Simulation summary

## Pt3Se5Te in R3, two-dimensional (2D) nanosheet, 2L
rVV10 results
remark: doubtful
ionization potential: 5.22 eV

## Ru5Ir4 in I4/mmm, (100) surface, 8.0 Å film
r2SCAN results
surface formation energy: 3.20 J/m²

## Mg2O4Pd in Cmmm, S-for-O substitution (4-fold site), 3.12% S-doped
HSE06 results
calculated largest E_g near the Fermi energy: 3.034 eV
calculated E_LUMO − E_HOMO: 3.034 eV

## AlCa2LaN in P4/mmm, neutral Ca antisite on the La site, 30-atom host supercell
HSEsol+SOC results
mean density of states in a window of roughly ±0.4 eV centred on E_F: 0.568 states/eV per atom

## Zr2Ru3PdSi3 in Amm2, (010) surface, 16.3 Å film
r2SCAN results
work function Φ: 3.73 eV

## CoPd5 in Cmmm, (100) surface, 5.7 Å film
PBEsol results
work function Φ: 5.07 eV

## CoIrW6 in Pm-3, neutral Ir antisite on the W site, 32-atom host supercell
r2SCAN results
average outward movement of the atoms coordinating the defect site: -0.003 Å
max. displacement of host atoms: 0.030 Å

## Co2GeSc2Si in P4mm
LDA results
mean density of states in a window of roughly ±0.4 eV centred on E_F: 0.795 states/eV per atom

## Mo2CSi in P-6m2, (11-20) surface, 5.9 Å film
r2SCAN+SOC results
surface formation energy: 2.43 J/m²

## Ga4B3P7 in Cm, neutral P vacancy (site 6 of 7), 42-atom cell
LDA results
remark: doubtful: the moment doesn't fit the electron count, so bands are partly filled on this k-mesh
net μ_spin per cell: 0.849 μ_B
maximum spin magnetic moment on a single atom: 0.095 μ_B

## CoRu3 in P63/mmc
PBEsol results
mean density of states in a window of roughly ±0.2 eV centred on E_F: 0.932 states/eV per atom

## CsP3Zn4 in P4/mmm, Sr-for-Cs substitution, 1 out of 4
vdW-DF3-opt1 results
remark: doubtful: it includes the strain energy of another functional's geometry
energy of substitution: -0.25 eV

## Co2FeGa2Ir2Mn in P-4m2
r2SCAN-L results
mean density of states in a window of roughly ±0.4 eV centred on E_F: 0.367 states/eV per atom
spin polarisation of the electronic states near the Fermi level: 50.69 %
maximum spin magnetic moment on a single atom: 3.241 μ_B

## Mg4NiRh3 in R-3m, Sn-for-Mg substitution (next to 3 Ni and 5 Rh), 1 out of 16
r2SCAN results
a-axis lattice constant: 4.351 Å
c lattice constant: 21.34 Å
mean distance between the dopant and its 8 nearest neighbours: 2.646 Å
ΔV/V (per-atom volumes): 0.645 %

## Sc3Si2Sn3 in P-62m
MS2 results
remark: doubtful: it includes the strain energy of another functional's geometry
formation energy per atom: -0.47 eV atom⁻¹

## FInMoO4 in C2/m, As-for-O substitution (site 3 of 3), 1 out of 16
HSE06 results
a-axis lattice constant: 9.266 Å
b-axis lattice constant: 7.135 Å
c lattice constant: 9.118 Å
⟨d_NN⟩ at the dopant site: 2.451 Å
ΔV/V (per-atom volumes): 3.676 %

## Fe2O7P2 in C2/m
mBEEF results
net magnetization: 0.73 μB per atom

## AsRh6Sb3Sr in P-6m2, Ni-for-Rh substitution (11-fold site), 1 out of 18
r2SCAN results
energy of substitution: 0.82 eV

## MnRh3Sc2 (100) in Cmmm, 8.7 Å thick layer
PBEsol results
surface formation energy: 2.00 J/m²

## AgCoZr4 (101) in P4/mcc, 6.2 Å thick layer
r2SCAN results
work function Φ: 3.44 eV

## Y2CuGa, (110) film, about 7 Å thick
PBEsol results
mean density of states in a window of roughly ±0.2 eV centred on E_F: 0.737 states/eV per atom

## CaPb2S4Sn in P2/m
HSE06 results
volume per atom: 25.3 Å³/atom

## NO3Sc3 in P21/m
HSE06 results
calculated minimum vertical band gap: 2.479 eV

## Ge2NiPtTi2 in P-4m2
HSE06 results
bulk elastic modulus: 168 GPa